DFT results

Q: What does ωB97M-V/SMD//B3LYP-D4 with no outer waters give for aqueous [Ru(NO3)(OH)(H2O)4] (octahedral, singlet, ligand bound by 1 O; ligand, in any protonation state: nitrate)?
A: The WBI(Ru–O_ligand) is 0.28, the Ru-OH bond order (Wiberg) is 0.44, the minimum Ru–water Wiberg bond order is 0.27 and the maximum ruthenium–water bond order (Wiberg) is 0.29.

Task: estimate the ωB97M-V/SMD//B3LYP-D4 with no outer waters result for [Ru(NO₃)(H₂O)₅]+ (solvent: water) (octahedral, singlet, ligand bound by 1 O; ligand, in any protonation state: nitrate).
Answer: WBI(Ru–O_ligand) 0.35, minimum Ru–water Wiberg bond order 0.28 and maximum ruthenium–water bond order (Wiberg) 0.30